Simulation summary

## MnGaSi (I4/mmm, No. 139)
r2SCAN meta-GGA results
calculated band-gap energy: 0.00 eV